Within PBEsol ΔSCF on r2SCAN+rVV10 geometries, a surface Ir atom (bonded to 9 Ir, and to S of the adsorbate; 1.2 Å below the adsorbate-free surface's top heavy atom) beside adsorbed atomic S on Ir(111), with a quarter layer of O in fcc hollows (2×2) (coverage 0.98 per nm²) is found to have an Ir 4f7/2 core-level binding energy (CLBE, Fermi-level reference, aligned to one measured peak) of 60.45 eV and a ΔBE(Ir 4f7/2) vs. the substrate peak of -0.35 eV.